Computed values

At the r2SCAN meta-GGA level, ZnIrCl6 (R-3) shows a mass per unit volume of 4.652 g/cm3, an avg. NN distance rNN of 2.351 Å, a lattice parameter a of 5.998 Å, a c-axis length of 16.16 Å and an average nearest-neighbor distance at the 2-coordinate Cl site of 2.401 Å. According to r²SCAN+D3(BJ), Ag2SnCl6 (R-3) has a mass per unit volume of 4.208 g/cm3, an avg. NN distance rNN of 2.497 Å, a lattice parameter a of 6.644 Å, a c-axis length of 16.94 Å and an average nearest-neighbor distance at the 6-coordinate Sn site of 2.456 Å. At the DFT (PBEsol) level, NbCo6Mo (P4/mmm) shows a mass per unit volume of 9.777 g/cm3, an avg. NN distance rNN of 2.510 Å, a lattice parameter a of 3.583 Å, a c-axis length of 7.179 Å and an average nearest-neighbor distance at the 8-coordinate Co site of 2.521 Å. According to HSE06 hybrid DFT, Ba2Sr2SnGeS8 (Pm) has a mass per unit volume of 3.821 g/cm3, an avg. NN distance rNN of 2.514 Å, a lattice parameter a of 6.950 Å, a b of 6.893 Å, a c-axis length of 8.557 Å and a conventional unit cell angle β of 107.9 deg. At the HSE06 hybrid DFT level, HZnOF (Pmn21) shows a mass per unit volume of 4.577 g/cm3, an avg. NN distance rNN of 1.430 Å, a lattice parameter a of 3.113 Å, a b of 5.137 Å, a c-axis length of 4.601 Å and an average nearest-neighbor distance at the 6-coordinate Zn site of 2.111 Å. According to DFT (PBEsol), Zr2CrMnCo2 (Cmcm) (remark: doubtful) has a mass per unit volume of 8.184 g/cm3, an avg. NN distance rNN of 2.539 Å, a lattice parameter a of 5.005 Å, a b of 8.485 Å, a c-axis length of 7.784 Å and an average nearest-neighbor distance at the 12-coordinate Co site of 2.657 Å. At the r2SCAN meta-GGA level, RhIn3 (Pnma) shows a mass per unit volume of 8.936 g/cm3, an avg. NN distance rNN of 2.746 Å, a lattice parameter a of 7.421 Å, a b of 8.372 Å, a c-axis length of 5.352 Å and a shortest distance between rhodium and a neighbouring atom of 2.739 Å. According to r2SCAN meta-GGA, BaSrZn2Cl8 (I-4) has a mass per unit volume of 3.315 g/cm3, an avg. NN distance rNN of 2.413 Å, a lattice parameter a of 6.587 Å, a c-axis length of 14.76 Å and an average nearest-neighbor distance at the 8-coordinate Ba site of 3.146 Å. According to r2SCAN meta-GGA, Ag2ScSbSe4 (Cmme) has a mass per unit volume of 6.330 g/cm3, an avg. NN distance rNN of 2.762 Å, a lattice parameter a of 8.024 Å, a b of 11.46 Å, a c-axis length of 7.965 Å and an average nearest-neighbor distance at the 6-coordinate Sc site of 2.787 Å. At the r2SCAN meta-GGA level, LaPtIn4Ga2 (P4/mmm) shows a mass per unit volume of 8.465 g/cm3, an avg. NN distance rNN of 2.759 Å, a lattice parameter a of 4.590 Å, a c-axis length of 8.684 Å and an average nearest-neighbor distance at the 8-coordinate Pt site of 2.765 Å. At the DFT (PBEsol) level, FePdNi (Ama2) shows a mass per unit volume of 9.960 g/cm3, an avg. NN distance rNN of 2.471 Å, a lattice parameter a of 4.220 Å, a b of 4.344 Å, a c-axis length of 8.038 Å and a shortest distance between palladium and a neighbouring atom of 2.555 Å. At the r²SCAN+D3(BJ) level, C22H24Se4 (P-1) shows a mass per unit volume of 1.928 g/cm3, an avg. NN distance rNN of 1.217 Å, a lattice parameter a of 6.231 Å, a b of 10.60 Å, a c-axis length of 15.86 Å and an average nearest-neighbor distance at the 2-coordinate Se site of 1.897 Å. At the r²SCAN+D3(BJ) level, Nb2MoWS8 (Pmm2) shows a mass per unit volume of 5.341 g/cm3, an avg. NN distance rNN of 2.418 Å, a lattice parameter a of 3.258 Å, a b of 12.19 Å, a c-axis length of 5.655 Å and an average nearest-neighbor distance at the 6-coordinate Nb site of 2.453 Å. At the r2SCAN meta-GGA level, TaWNb2Si4Sb4 (I4mm) shows a mass per unit volume of 8.830 g/cm3, an avg. NN distance rNN of 2.688 Å, a lattice parameter a of 5.167 Å, a c-axis length of 16.20 Å and an average nearest-neighbor distance at the 9-coordinate Sb site of 3.030 Å. According to r2SCAN meta-GGA, MnSnGe (I4mm) (remark: doubtful) has a mass per unit volume of 7.100 g/cm3. According to r2SCAN meta-GGA, Sc3InB2N6 (Amm2) has a mass per unit volume of 4.510 g/cm3, an avg. NN distance rNN of 1.704 Å, a lattice parameter a of 4.613 Å, a b of 5.037 Å, a c-axis length of 11.26 Å and an average nearest-neighbor distance at the 6-coordinate B site of 2.101 Å. According to r2SCAN meta-GGA, TaP (Fm-3m) has a mass per unit volume of 10.96 g/cm3, an avg. NN distance rNN of 2.523 Å, a lattice parameter a of 5.046 Å and a shortest distance between tantalum and a neighbouring atom of 2.523 Å. Experimentally, TaP (tetragonal, I41md) has a density of 11.15 g/cm³ (theoretical density). At the HSE06 hybrid DFT level, SrAu2GeS2Se2 (P1) shows a mass per unit volume of 5.742 g/cm3, an avg. NN distance rNN of 2.396 Å, a lattice parameter a of 6.434 Å, a b of 7.589 Å and a c-axis length of 9.205 Å. According to DFT (PBEsol), CeAu2P2 (I4/mmm) has a mass per unit volume of 10.78 g/cm3, an avg. NN distance rNN of 2.587 Å, a lattice parameter a of 3.958 Å, a c-axis length of 11.72 Å and an average nearest-neighbor distance at the 4-coordinate Au site of 2.664 Å. At the r2SCAN meta-GGA level, Cu4Rh (I4/m) shows a mass per unit volume of 9.845 g/cm3, an avg. NN distance rNN of 2.525 Å, a lattice parameter a of 5.717 Å, a c-axis length of 3.686 Å and an average nearest-neighbor distance at the 12-coordinate Cu site of 2.572 Å. At the DFT (PBEsol) level, CrNi2Ga (Pm-3m) (remark: not the ground state) shows a mass per unit volume of 8.491 g/cm3, an avg. NN distance rNN of 2.456 Å, a lattice parameter a of 5.719 Å and an average nearest-neighbor distance at the 8-coordinate Ga site of 2.497 Å. According to r2SCAN meta-GGA, MgScAu4Zn2 (R3m) (R3m order with 50% unlike pairs) has a mass per unit volume of 12.02 g/cm3 and an avg. NN distance rNN of 2.737 Å. At the r2SCAN meta-GGA level, TiRh5Ni2 (I4/mmm) shows a mass per unit volume of 10.74 g/cm3, an avg. NN distance rNN of 2.589 Å, a lattice parameter a of 3.784 Å, a c-axis length of 14.68 Å and an average nearest-neighbor distance at the 12-coordinate Ti site of 2.687 Å. According to DFT (PBEsol), Co3PtPdNi7 (Pmmm) has a mass per unit volume of 10.95 g/cm3, an avg. NN distance rNN of 2.457 Å, a lattice parameter a of 3.615 Å, a b of 3.619 Å, a c-axis length of 10.31 Å and an average nearest-neighbor distance at the 12-coordinate Co site of 2.516 Å. At the DFT (PBEsol) level, FeNbF6 (Fm-3m) (AFM, alternating (311) planes) shows a mass per unit volume of 3.418 g/cm3 and an avg. NN distance rNN of 1.964 Å. At the r2SCAN meta-GGA level, PtTi7 (Fm-3m) shows a mass per unit volume of 6.575 g/cm3, an avg. NN distance rNN of 2.871 Å, a lattice parameter a of 8.121 Å and an average nearest-neighbor distance at the 12-coordinate Pt site of 2.871 Å. According to r2SCAN meta-GGA, NbMn2Ga (Fm-3m) has a mass per unit volume of 7.557 g/cm3, an avg. NN distance rNN of 2.689 Å, a lattice parameter a of 6.210 Å and an average nearest-neighbor distance at the 8-coordinate Nb site of 2.689 Å. At the DFT (PBEsol) level, CoRhAg14 (Cmmm) shows a mass per unit volume of 10.78 g/cm3, an avg. NN distance rNN of 2.796 Å, a lattice parameter a of 5.724 Å, a b of 15.73 Å, a c-axis length of 5.722 Å and an average nearest-neighbor distance at the 12-coordinate Rh site of 2.815 Å. At the DFT (PBEsol) level, Ru3Ag2Co7 (P3m1) shows a mass per unit volume of 10.47 g/cm3, an avg. NN distance rNN of 2.484 Å, a lattice parameter a of 2.618 Å, a c-axis length of 24.91 Å and an average nearest-neighbor distance at the 12-coordinate Ag site of 2.677 Å. According to DFT (PBEsol), MnFeCo3Pt3 (P4mm) has a mass per unit volume of 14.38 g/cm3, an avg. NN distance rNN of 2.516 Å, a lattice parameter a of 3.747 Å, a c-axis length of 7.181 Å and an average nearest-neighbor distance at the 12-coordinate Pt site of 2.672 Å. At the DFT (PBEsol) level, Sm6TaO12 (R-3) shows a mass per unit volume of 7.984 g/cm3, an avg. NN distance rNN of 2.139 Å, a lattice parameter a of 9.864 Å, a c-axis length of 9.443 Å and an average nearest-neighbor distance at the 7-coordinate Sm site of 2.358 Å. According to r2SCAN meta-GGA, Zn4Be3Se3Te4 (R3m) has a mass per unit volume of 5.227 g/cm3, an avg. NN distance rNN of 2.409 Å, a lattice parameter a of 4.053 Å, a c-axis length of 69.40 Å and an average nearest-neighbor distance at the 4-coordinate Be site of 2.431 Å.